Computed values

crystal & space group & case & theory & remark & result \\
\hline
MgRuPdIn intermetallic & F$\bar{4}$3m & (111) in-plane biaxial strain of -0.8% & r2SCAN+D3(BJ) & - & average volume per atom 15.5 Å3/atom \\
PNO & P$\bar{4}$ & - & GGA-PBEsol & without LO-TO splitting & highest-frequency Γ mode without LO–TO splitting 1257 cm⁻¹ \\